Simulation summary

Task: estimate the HSE06 on r²SCAN geometries result for an In atom (bonded to 5 O; to 6 O without the defect; 2.33 Å from the defect) at an O vacancy (charge +2; the missing O was bonded to 2 In and 1 Zn; nearest metals Zn at 2.0 Å, In at 2.1 Å, In at 2.3 Å, Zn at 2.7 Å and Zn at 3.1 Å) in am-InGaZnO4 (remark: such values missed their lab check, which had only other elements; a learned potential made the glass).
Answer: quadrupole coupling C_Q of ¹¹⁵In -275 MHz